| Crystal | Symmetry | Functional | avg. m_h* [m₀] |
|---|---|---|---|
| MgIn2O2Cl4 | C2/m | r2SCAN, averaged at 300 K | 4.40 |